Computed values

We ran PET-OMAD-S (machine-learned potential) on the Rh-Pd compound RhPd$_{8}$ (I4/mmm) ((001) in-plane biaxial strain of +2.25%, no out-of-plane cell relaxation) and found that its energy relative to the unstrained cell is 18.32 meV/atom and its mean in-plane stress, positive in tension is 8.157 GPa.
When C$_{4}$H$_{9}$PO$_{4}$Se (Pc) is calculated with r²SCAN+D3(BJ)-ATM (remark: doubtful), the mean electron effective mass is 2.97 electron masses.